DFT results

Within PBE0, SnBi4S7 (space group P-3m1, no. 164) (+1.2% uniaxial deformation along [11-20]) is found to have a calculated lowest direct band-gap energy E_dir of 1.686 eV. Within DD-RSH-CAM, LiCd2AlS4 (space group I-42m, no. 121) is found to have a calculated lowest direct band-gap energy E_dir of 4.104 eV. In2AlN3 (space group P-3m1, no. 164) (under 9 GPa pressure) was studied in DD-r²SCANH, where its calculated lowest direct band-gap energy E_dir equals 2.865 eV. Within evGW0@r²SCAN, SrSnS2 (space group R-3m, no. 166) (with the lattice vectors of SrPbS2) is found to have a calculated lowest direct band-gap energy E_dir of 2.166 eV. Cd2Mg2S3Se (space group Pmm2, no. 25) was studied in HISS+SOC, where its calculated lowest direct band-gap energy E_dir equals 3.200 eV. Within HSE06, Sr3CaN2Cl2 (space group R-3m, no. 166) is found to have a calculated lowest direct band-gap energy E_dir of 2.351 eV. Al3P2Bi (space group P-4m2) (on the lattice of Al3P2Sb) was studied in HSE06, where its calculated lowest direct band-gap energy E_dir equals 0.725 eV. Cu2TiCl6 (space group R3) was studied in HSE06+D3(BJ), where its calculated lowest direct band-gap energy E_dir equals 2.170 eV. Within HSE06+D3(BJ), HfPtS3Se (space group Cm, no. 8) is found to have a calculated lowest direct band-gap energy E_dir of 1.718 eV. Within SCAN+rVV10, Ca2SnF8 (space group C2/m, no. 12) ([010], [001] shear strain component = +1.5%) is found to have a calculated lowest direct band-gap energy E_dir of 5.516 eV. antiperovskite Sr3PbO ((110) in-plane biaxial strain of +1%) was studied in HISS+SOC (remark: doubtful: the gap is so narrow that the bands may be crossed or inverted), where its calculated lowest direct band-gap energy E_dir equals 0.097 eV. Be2SbN3 (space group Cmc21) was studied in evGW0@r²SCAN, where its calculated lowest direct band-gap energy E_dir equals 3.484 eV. HgZn4SeTe4 (space group Cm, no. 8) ((001) in-plane biaxial strain of +1.5%) was studied in r²SCAN+SOC, where its calculated lowest direct band-gap energy E_dir equals 0.730 eV. Within HSE06, BeCu2GeS4 (space group I-42m, no. 121) (with the lattice vectors of BeCu2SiS4) is found to have a calculated lowest direct band-gap energy E_dir of 1.891 eV. Within HSE06, SrSn3O4 (space group P-62c, no. 190) is found to have a calculated lowest direct band-gap energy E_dir of 2.391 eV. Within B1WC, Rb2HOCl (space group P21/m, no. 11) is found to have a calculated lowest direct band-gap energy E_dir of 5.123 eV.